formula, case, functional, remark, result
"m-ZrO2 (001) slab in vacuum (P21/c, 6 cation layers)", "after in-plane lattice relaxation, areas referred to the as-cut slab, bare surfaces", r2SCAN+rVV10, "this method missed its lab check; the film left that phase as it relaxed, and what it became depends on the search", "change from the bulk in the spacing between cation layers 1 and 2 (counted from the surface, mean of both faces) -6.3 %; change from the bulk in the spacing between cation layers 2 and 3 (counted from the surface, mean of both faces) 9.8 %; change from the bulk in the spacing between cation layers 3 and 4 (counted from the surface, mean of both faces) -6.9 %"
"m-HfO2 (111) slab in vacuum (P21/c, 8 cation layers)", "after in-plane lattice relaxation, areas referred to the as-cut slab, bare surfaces", r2SCAN+rVV10, this method missed its lab check, "change from the bulk in the spacing between cation layers 1 and 2 (counted from the surface, mean of both faces) 0.4 %; change from the bulk in the spacing between cation layers 2 and 3 (counted from the surface, mean of both faces) 0.8 %; change from the bulk in the spacing between cation layers 3 and 4 (counted from the surface, mean of both faces) 0.8 %; change from the bulk in the spacing between cation layers 4 and 5 (counted from the surface, mean of both faces) 0.7 %"